Computed values

cubic gold(100)/rhombohedral sodium azide (01-12)
functional: r2SCAN+rVV10
remark: this method failed a lab check: work of separation
work of interfacial separation: 0.47 J m-2

cubic PrCd(110)/tetragonal bismuth oxyselenide (103)
functional: r2SCAN+rVV10
remark: this method failed a lab check: work of separation
work of interfacial separation: 2.08 J m-2

cubic LaMg(100)/tetragonal CdZnTe2(001) [zincblende (100)]
functional: r2SCAN+rVV10
remark: this method failed a lab check: work of separation
work of interfacial separation: 1.96 J m-2

rhombohedral barium orthovanadate (0001)/hexagonal barium nickelate (10-10)
functional: r2SCAN+rVV10
work of interfacial separation: 0.86 J m-2
shortest film–substrate distance: 2.82 angstrom
interfacial dipole energy: -0.26 eV